Computed values

According to r²SCAN, Ni1 Sc1 Y2 (space group Pnma) has an Im ε_inter at ħω = 3 eV of 12 and an Im ε_inter at ħω = 5 eV of 4.6.